Task: estimate the HSE06 hybrid DFT result for SnAlKO4 [#82].
Answer: effective mass of electrons 0.49 m₀

Task: estimate the N12 result for Al2CdGeN4 [#121].
Answer: effective mass of electrons 0.26 m₀

Task: estimate the HSE06 hybrid DFT result for CdCs2Cl2Br2 [#139].
Answer: effective mass of electrons 0.45 m₀

Task: estimate the HSE06 hybrid DFT result for Ca3Te2Se [#71] (remark: doubtful).
Answer: effective mass of electrons 0.36 m₀